| Compound | Space group | Case | Method | Result |
|---|---|---|---|---|
| LaRhH4 | Immm | - | r2SCAN | electron m* (∥ a) 0.11 m_e; electron effective mass along b 0.30 m_e; electron mass parallel to the c-axis 0.59 m_e |
| Sr6AgAu2N | P21/c | - | r2SCAN | ρλ product along the least favorable axis 72.3 ×10⁻¹⁶ Ω m² |
| KIn2CrCl6 | P21/c | - | r2SCAN+U+rVV10 | occupied Cr 3d band center relative to the valence band maximum -3.16 eV; per-atom electron population of the occupied Cl(3p) states 5.5; occupied Cl 3p band center relative to the valence band maximum -2.97 eV |
| Nb3WIr4 | Pmmm | Mössbauer signal from 193Ir nuclei | r2SCAN | ⟨δ⟩ relative to Ir metal 1.01 mm/s |
| Zr5Al | Cmmm | - | r2SCAN | density of states at the Fermi level 1.12 per eV per atom |
| Ba2SiSe2S2 | P21/m | - | r2SCAN+rVV10 | effective mass of holes in the b direction 0.22 m_e; effective mass of holes in the c direction 7.5 m_e; mh* (⊥ bc plane) 39 m_e |
| CsRbTl2Cl4 | P2/m | - | r2SCAN+rVV10 | valence-band separation Ev1 − Ev2 0.35 eV |
| Ra4PbO5 | I4 | - | r2SCAN | calculated lowest direct bandgap including spin-orbit interaction 2.95 eV |
| NaSrFeF6 | P212121 | - | HSE06 | maximum magnitude of the atomic-sphere moment μ(Fe) 4.12 μB |
| V3CrGa2N2 | P3m1 | - | r2SCAN | intraband plasma frequency 2.23 eV; RMS Fermi velocity 2.09 ×10⁵ m/s; λ × ρ0 23.0 ×10⁻¹⁶ Ω m²; lowest plasma frequency ωp 0.81 eV; largest principal plasma frequency 2.67 eV; product of resistivity and electron mean free path along the most favourable axis 16.5 ×10⁻¹⁶ Ω m² |
| AuInSnSe3 | Cmcm | - | r2SCAN+rVV10 shifted to the HSE06 gap | calculated absorption onset relative to the band gap 0.12 eV; threshold energy for direct absorption of 10 per micrometer 1.87 eV; direct contribution to the absorption coefficient at 589 nm 22 per μm; ideal solar cell efficiency η (thickness L = 0.5 μm, direct absorption) 17.7 % |
| VAuGa2 | P4/mmm | - | r2SCAN + SOC | orbital moment μL of V for spins parallel to the c axis -0.024 μB; V orbital magnetic moment (spin quantization axis along a) -0.019 μB |
| MoCrMnGa | F-43m | - | r2SCAN | magnetic moment 1.29 μB/atom |
| MgNiIr2 | C2/m | - | r2SCAN | real dielectric function ε1(633 nm) -8.8; dielectric loss factor ε″ at 633 nm wavelength 22 |
| CePt | Cmcm | - | r2SCAN | spectral reflectance R(λ) at 450 nm 49 %; spectral reflectance R(λ) at 550 nm 45 %; spectral reflectance R(λ) at 633 nm 41 %; spectral reflectance R(λ) at 650 nm 41 % |
| ordered Sr1.5Ca0.5Zn | P4mm | - | r2SCAN | B0 21 GPa |